Computed values

* gaseous TiCp(NH2)3, name: triamido(cyclopentadienyl)titanium: ωB97X-D3(BJ) widest N–Ti–N angle 113 degrees